DFT results

ordered MoS₀.₅Se₁.₅, ultrathin sheet, +2% uniaxial strain along a shortest lattice vector by r²SCAN → computed band gap 1.51 eV